Crystal & System & Method & Remark & Result \\
\hline
rearranged form of amorphous SiO2 with free OH, then modified (added HF: 5.5 per nm²) & recoil ejection of SiF2(OH) from the surface, kick along the outward normal to the group SiF2(OH) as a whole, which has 1 Si-O bond to the surface and whose Si lies 1.40 Å below the highest atom, 1.45 nm² cell at 0 K, one trajectory after a recoil of 14.24 eV & r²SCAN molecular dynamics & a learned potential made the glass & largest substrate-atom displacement u_max at the instant the emitted SiF₂(OH) gets clear 4.55 angstrom \\
surface formed when 1.6 O atoms per nm² are added to clean Ge(100) with p(2×2) dimer buckling & recoil ejection of GeO from the surface, collective kick of the GeO unit (shared ligands in) along the surface normal, outward, 3 Ge–Ge, 1 Ge–O and 1 O–Ge bonds to the surface, Ge at −0.82 Å relative to the highest atom, 1.28 nm² cell, 0 K, one 6.565 eV trajectory & r²SCAN molecular dynamics & - & largest substrate-atom displacement u_max at the instant the emitted GeO gets clear 0.57 angstrom \\